{"formula": "hexagonal vanadium digermanide", "sg": "P6₂22", "xc": "r²SCAN+D3(BJ)-ATM", "N(E) within ~0.2 eV of EF [states/eV per atom]": 0.590, "E − E(MoSi₂-type) [meV atom⁻¹]": -48.29}
{"formula": "cubic chromium trihydride", "sg": "Pm3̄m", "xc": "PBEsol+SOC", "N(E) within ~0.2 eV of EF [states/eV per atom]": 0.381, "highest spin moment of any atom [Bohr magnetons]": 2.306, "maximum on-site orbital magnetic moment (absolute value) [Bohr magnetons]": 0.010}
{"formula": "Rh2Co3", "sg": "Fmmm", "case": "at 5 GPa", "xc": "r2SCAN", "N(E) within ~0.2 eV of EF [states/eV per atom]": 1.115, "spin polarization near EF [%]": -50.19, "highest spin moment of any atom [Bohr magnetons]": 2.047}
{"formula": "orthorhombic W₂TaC", "sg": "Cmmm", "xc": "PBEsol", "N(E) within ~0.2 eV of EF [states/eV per atom]": 0.632, "mean magnitude of the group velocity on the Fermi surface [10⁵ m/s]": 3.531}
{"formula": "Co5Al", "sg": "P-62m", "case": "-1% biaxial strain in the (0001) plane", "xc": "PBEsol", "N(E) within ~0.2 eV of EF [states/eV per atom]": 1.295, "spin polarization near EF [%]": -63.96, "highest spin moment of any atom [Bohr magnetons]": 1.363, "magnetocrystalline anisotropy energy E_MCA (positive favors an easy axis) [meV atom⁻¹]": -0.016, "magnetocrystalline anisotropy energy per unit volume (positive values favor an easy axis) [MJ/m³]": -0.236, "μ_orb of the most magnetic element [Bohr magnetons]": 0.063}
{"formula": "orthorhombic Al₃Co₄Ge", "sg": "Pmmm", "case": "uniaxially strained by -1% along [001]", "xc": "PBEsol", "N(E) within ~0.2 eV of EF [states/eV per atom]": 0.545, "spin polarization near EF [%]": 42.29, "highest spin moment of any atom [Bohr magnetons]": 0.407, "magnetocrystalline anisotropy energy E_MCA (positive favors an easy axis) [meV atom⁻¹]": 0.000, "magnetocrystalline anisotropy energy per unit volume (positive values favor an easy axis) [MJ/m³]": -0.003, "μ_orb of the most magnetic element [Bohr magnetons]": 0.014}
{"formula": "tetragonal Cu₂Co₂MoTa₃", "sg": "P4mm", "xc": "WC", "N(E) within ~0.2 eV of EF [states/eV per atom]": 0.907, "spin polarization near EF [%]": -5.57, "highest spin moment of any atom [Bohr magnetons]": 0.667}
{"formula": "tetragonal Ir₈Fe", "sg": "I4/mmm", "case": "(001) plane strained biaxially by +3%", "xc": "r2SCAN", "remark": "doubtful: the average over energy may be far from the value at the Fermi level itself, and can even change the other way", "N(E) within ~0.2 eV of EF [states/eV per atom]": 0.923}
{"formula": "ScPd5In2", "sg": "I4/mmm", "xc": "PBEsol", "N(E) within ~0.2 eV of EF [states/eV per atom]": 0.310}
{"formula": "IrMoO5", "sg": "Amm2", "case": "at 2 GPa", "xc": "MS1", "N(E) within ~0.2 eV of EF [states/eV per atom]": 0.241}
{"formula": "rhombohedral Ir₃Ru₃V₂", "sg": "R3̄m", "case": "+5.4% shear deformation between [0001] and [112̄0]", "xc": "r²SCAN+SOC", "N(E) within ~0.2 eV of EF [states/eV per atom]": 0.753, "strain energy Es [meV atom⁻¹]": 19.74, "shear stress [GPa]": 8.689}
{"formula": "tetragonal CuTa₅", "sg": "P4/mmm", "xc": "PBEsol", "N(E) within ~0.2 eV of EF [states/eV per atom]": 1.030}